Computed values

compound; symmetry; method; result
AgMg(SO4)2; P-1; DFT-r2SCAN; "bandgap pressure coefficient αP -6.2 meV/GPa; calculated derivative of the band gap with respect to ln V 0.18 eV; calculated direct-gap volume deformation potential aV 0.37 eV; log-log slope of magnetic moment versus volume -0.12; bulk modulus of elasticity 29.0 GPa"
ZnAlCrO4; Imma; r²SCAN+U; "bandgap pressure coefficient αP 9.5 meV/GPa; calculated derivative of the band gap with respect to ln V -1.95 eV; calculated direct-gap volume deformation potential aV -1.72 eV; log-log slope of magnetic moment versus volume 0.18; bulk modulus of elasticity 205 GPa"
FePtGaO6; P-31c; r²SCAN+U; "bandgap pressure coefficient αP -2.5 meV/GPa; calculated derivative of the band gap with respect to ln V 0.45 eV; calculated direct-gap volume deformation potential aV 1.20 eV; log-log slope of magnetic moment versus volume 0.52; bulk modulus of elasticity 178 GPa"
LaScSe3; Pnma; r²SCAN+rVV10; "bandgap pressure coefficient αP -2.9 meV/GPa; calculated derivative of the band gap with respect to ln V 0.21 eV; calculated direct-gap volume deformation potential aV 0.21 eV; bulk modulus of elasticity 70.0 GPa"